Simulation summary

Task: estimate the r²SCAN result for HfZr4C4 (P63/mmc).
Answer: net magnetic moment μ 0.00 Bohr magnetons per atom

Task: estimate the r2SCAN+rVV10 result for Mg2VSe4F (P6_3/mmc, #194).
Answer: net magnetic moment μ 0.00 Bohr magnetons per atom

Q: What does r²SCAN give for Ba3MgTe4 (P2/m, #10)?
A: The net magnetic moment μ is 0.00 Bohr magnetons per atom.

Task: estimate the r²SCAN result for Mo2Ga2C (P63/mmc).
Answer: net magnetic moment μ 0.00 Bohr magnetons per atom